Calculated properties

Formula  System  Theory  Remark  Result
Cl-terminated Ge(001)-(2×1)  neutral Te atom on Ge's site, surface supercell of 1.28 nm²  RPBE//r2SCAN+rVV10  r2SCAN+rVV10 missed its lab check  segregation energy from layer 9 to the surface layer, negative if favorable -1.09 eV; E(layer 2) − E(layer 9) -0.95 eV; third-layer segregation energy between the dimer rows, referenced to the ninth layer, negative if favourable -0.23 eV; fourth-layer segregation energy between the dimer rows, referenced to the ninth layer, negative if favourable -0.30 eV; E_seg(9→4), site below a dimer row, negative = favourable -0.03 eV; segregation energy from layer 9 to layer 6, negative if favorable -0.07 eV
H-covered diamond(001)-2×1  neutral Sn atom on C's site, 1.01 nm² cell  r2SCAN+rVV10  this method missed its lab check; includes a rearrangement of the surface  segregation energy from layer 9 to the surface layer, negative if favorable -9.77 eV; E(layer 2) − E(layer 9) -6.64 eV; third-layer segregation energy between the dimer rows, referenced to the ninth layer, negative if favourable -3.89 eV; E_seg, 9th → 3rd layer, under a dimer row (negative if favorable) -0.68 eV; fourth-layer segregation energy between the dimer rows, referenced to the ninth layer, negative if favourable -2.31 eV; E_seg(9→4), site below a dimer row, negative = favourable 1.34 eV
Br-covered Si(001)-2×1  neutral Bi atom on Si's site, 2.36 nm² cell  r2SCAN+rVV10  this method missed its lab check  segregation energy from layer 9 to the surface layer, negative if favorable -0.54 eV; E(layer 2) − E(layer 9) -0.26 eV; third-layer segregation energy between the dimer rows, referenced to the ninth layer, negative if favourable -0.15 eV; E_seg, 9th → 3rd layer, under a dimer row (negative if favorable) 0.03 eV; fourth-layer segregation energy between the dimer rows, referenced to the ninth layer, negative if favourable -0.20 eV; E_seg(9→4), site below a dimer row, negative = favourable 0.12 eV
H-covered Si(001)-2×1  neutral Sb atom on Si's site, 2.36 nm² cell  HSE06-D3(BJ)//r2SCAN+rVV10  r2SCAN+rVV10 missed its lab check; a state is metallic, and so sensitive to the k-mesh; its electronic state is in doubt  segregation energy from the ninth atomic layer to the top atomic layer (negative if favourable) 0.42 eV; ΔE_seg, 9th-to-2nd-layer, negative = favorable -0.03 eV; segregation energy, ninth to third atomic layer between the dimer rows, negative values favorable -0.01 eV; energy to move the atom from the ninth to the third atomic layer below a dimer row, negative if favourable 0.12 eV; segregation energy, ninth to fourth atomic layer between the dimer rows, negative values favorable -0.04 eV; E_seg (9th → 4th atomic layer, beneath a dimer row), negative when favorable 0.16 eV